crystal & case & method & remark & Si 2p3/2 BE (vs. E$_{vac}$ of the adsorbate-free surface, one-point calibration to experiment) [eV] & Si 2p3/2 core-level shift with respect to the substrate line [eV] \\
\hline
Si$_{3}$N$_{4}$(0001) (β phase, NH$_{2}$: 6.0 nm⁻², NH: 6.0 nm⁻²) & Si atom (in Cl5H5HfN3Si2; bonded to 3 Cl and Si) of the adsorbed product of the step Hf-N-H* + Si2Cl6 → Hf-N-Si(SiCl3)Cl2* + HCl (earlier: HfCl4 binds at N-H and loses Cl as HCl, then NH3 replaces the grafted group's Cl with NH2, releasing HCl (three times); SiCl3 = trichlorosilyl), surface concentration Γ = 0.67 nm⁻² & HSE06 ΔSCF on r²SCAN+rVV10 geometries & its lab check passed, but had no case like this; the product may have lower forms & 106.06 & 1.38 \\